DFT results

EAM (force field) run on CoCu3 (Cmmm, no. 65) finished: atomic volume = 12 A^3/atom